Computed values

Q: What does MACE-MPA-0 (machine-learned potential) give for ZrSiTe (P4/nmm) (remark: without LO-TO splitting)?
A: The ω_max(Γ) is 271 cm-1.

Q: What does MACE-MPA-0 (machine-learned potential) give for Ir4SiGe3 (I4mm) (remark: without LO-TO splitting)?
A: The ω_max(Γ) is 293 cm-1.

Q: What does MACE-MPA-0 (machine-learned potential) give for a 2D slab of molybdenum disulfide (MoS₂) (+0.5% uniaxial strain along a shortest lattice vector) (remark: without LO-TO splitting)?
A: The ω_max(Γ) is 447 cm-1.

Q: What does PET-MAD-S 1.6 (machine-learned potential) give for ReO3-type tungsten trioxide (remark: without LO-TO splitting)?
A: The ω_max(Γ) is 554 cm-1.

Task: estimate the PBE result for BaMg₂P₂ (No. 164) (+2.4% biaxial strain in the (10-10) plane, other dimensions held) (remark: without LO-TO splitting).
Answer: ω_max(Γ) 284 cm-1

Task: estimate the MACE-MPA-0 (machine-learned potential) result for InBPSb (Pmm2) (remark: without LO-TO splitting).
Answer: ω_max(Γ) 474 cm-1

Task: estimate the PET-OMat-S (machine-learned potential) result for Th3Ge2 (P4/mbm) (-2.25% biaxial strain in the (001) plane) (remark: without LO-TO splitting).
Answer: ω_max(Γ) 188 cm-1

Q: What does SevenNet-l3i5 (machine-learned potential) give for ZrNbN2 (P-6m2) (-1.5% biaxial strain in the (0001) plane) (remark: without LO-TO splitting)?
A: The ω_max(Γ) is 760 cm-1.